We ran HSE06 hybrid DFT on MoZnN2 (P63/mmc) (+1% biaxial strain in the (0001) plane, other dimensions held) and found that its calculated band gap is 0.95 eV.